{"compound": "rhombohedral Ca2YN2 (calcium yttrium nitride)", "space_group": "R-3m", "method": "r2SCAN", "B0 [GPa]": 57}
{"compound": "hexagonal ScTaN2 (scandium tantalum nitride)", "space_group": "P6_3/mmc", "method": "r2SCAN", "width of the photon-energy interval showing hyperbolic behaviour [eV]": 0.00, "C* value in CIELAB colour space": 5, "CIELAB lightness": 76, "a* (CIE 1976 L*a*b*)": 1, "b* color value (+ yellow, − blue)": -5, "flat-surface solar absorptance [%]": 54}
{"compound": "rhombohedral MoO3 (molybdenum oxide)", "space_group": "R3c", "system": "gap: G0W0, wavelength: 193, thickness: 500", "method": "r²SCAN+U with independent particles and G0W0's gap", "polarization anisotropy of the absorption onset [eV]": 0.14, "absorption coefficient at 193 nm [per μm]": 153.72, "photovoltaic efficiency limit for an absorber thickness of 500 nm [%]": 0.0, "independent-particle electronic dielectric constant": 5.27, "Abbe no.": 18.3, "experimental value": "MoO3 (Pnma): electronic permittivity = 5.31"}
{"compound": "monoclinic ordered CdSe1.5S0.5", "space_group": "Cm", "method": "r²SCAN+rVV10", "average volume per atom [Å³/atom]": 24.5}
{"compound": "rutile-type Br2Ca", "method": "HSE06", "magnetic moment per atom [Bohr magnetons per atom]": 0.00}
{"compound": "orthorhombic AsMgPSn", "space_group": "I2_12_12_1", "method": "r2SCAN", "magnetic moment per atom [Bohr magnetons per atom]": 0.00}
{"compound": "LiAl3", "space_group": "R-3m", "system": "(10-14) surface", "method": "r2SCAN", "work function [eV]": 3.89}
{"compound": "cubic ThTc3C (thorium technetium carbide)", "space_group": "Pm-3m", "system": "(210) surface", "method": "r²SCAN+rVV10", "work function [eV]": 3.78}
{"compound": "antifluorite Li2Te", "space_group": "Fm-3m", "method": "HSE06", "magnetic moment per atom [Bohr magnetons per atom]": 0.00}
{"compound": "orthorhombic Ge2MnO6", "space_group": "Pnnm", "method": "r2SCAN", "ΔEf [eV atom⁻¹]": -1.88}
{"compound": "trigonal O3Rb2Te", "space_group": "P-3", "method": "a fit to the RPA's screening (on r²SCAN's bands)", "range-separation parameter μ [Å⁻¹]": 1.28}
{"compound": "trigonal GeMgO6Te", "space_group": "P312", "method": "r2SCAN", "ρ [g cm⁻³]": 5.47, "energy relative to the most stable decomposition products [meV/atom]": -2, "cohesive energy per atom [eV atom⁻¹]": 4.56}
{"compound": "MgAuAl", "space_group": "P4/nmm", "system": "(111) surface", "method": "r2SCAN", "work function [eV]": 4.20}
{"compound": "monoclinic Al3MgSb3Te3Zn2", "space_group": "P2_1", "method": "r²SCANh", "ΔEf [eV atom⁻¹]": -0.52}
{"compound": "tetragonal K4Mg3ZnAs4 (potassium magnesium zinc arsenide)", "space_group": "P-42m", "method": "r2SCAN", "calculated Eg [eV]": 1.48}
{"compound": "InSn2Bi", "space_group": "Pmmn", "method": "r²SCAN+rVV10, from the Fermi surface", "directionally averaged Drude plasma energy [eV]": 7.29}
{"compound": "rhombohedral Sr-Cu-Be compound SrCu2Be", "space_group": "R-3m", "method": "anisotropic Eliashberg theory in r²SCAN", "Tc (anisotropic Eliashberg, r2SCAN) [K]": 0.7}
{"compound": "rhombohedral Na2NbN2 (sodium niobium nitride)", "space_group": "R-3m", "method": "r²SCAN+rVV10", "width of the transparency window above the lowest plasmon [eV]": 0.00, "width of the photon-energy interval showing hyperbolic behaviour [eV]": 0.39, "C* value in CIELAB colour space": 16, "CIELAB lightness": 56, "a* (CIE 1976 L*a*b*)": 7, "b* color value (+ yellow, − blue)": -14}
{"compound": "tetragonal Sc-Hf-Tc-Al compound Sc4Hf2Tc3Al3", "space_group": "P4/mmm", "method": "r2SCAN", "ΔEf [eV atom⁻¹]": -0.46}
{"compound": "Fe2TiAl", "space_group": "Fm-3m", "method": "r2SCAN", "maximum local moment m_max [Bohr magnetons]": 0.79, "magnetisation μ0M [T]": 0.23, "magnitude of the spin polarization at the Fermi level [%]": 93, "ferromagnetic stabilization energy relative to the lowest competing magnetic order [meV per magnetic atom]": 26.3, "experimental value": "Fe2TiAl (phase not stated): saturation moment per atom = 0.0275 μB (4.2 K)"}
{"compound": "monoclinic Sm2NiTiO6 (samarium nickel titanium oxide)", "space_group": "P2_1/c", "method": "r²SCAN+U", "remark": "4f moments left out", "maximum local moment m_max [Bohr magnetons]": 1.64, "magnetisation μ0M [T]": 0.00, "ferromagnetic stabilization energy relative to the lowest competing magnetic order [meV per magnetic atom]": -63.7}
{"compound": "triclinic Hg2VO3 (mercury vanadium oxide)", "space_group": "P-1", "system": "(111) surface", "method": "r2SCAN", "surface energy per unit area [J/m^2]": 0.34}
{"compound": "rhombohedral GeSSeSn", "space_group": "R3m", "method": "r²SCAN+rVV10", "largest principal value of the r2SCAN BTE lattice thermal conductivity tensor at 300 K [W/m·K]": 6.76}
{"compound": "WBO3", "space_group": "R-3c", "system": "temperature: 300", "method": "Boltzmann equation in r²SCAN+U", "remark": "without scattering by spins", "κl,avg at T = 300 K from r²SCAN+U [W/m·K]": 35.3, "lattice thermal conductivity along the least conductive direction at 300 K (BTE, r2SCAN+U) [W/m·K]": 33.58, "κ_lat anisotropy ratio (max/min) at 300 K from BTE calculations using r2SCAN with a Hubbard U correction": 1.08}